Calculations on a free-standing 2D crystal of Zr3Te4S2 with PBEsol yield a calculated energy gap of 0.0 eV. Calculations on a free-standing 2D crystal of rhombohedral Sb2Se2Te (space group R-3m, no. 166) (1 ML) with WC yield a calculated energy gap of 0.7 eV.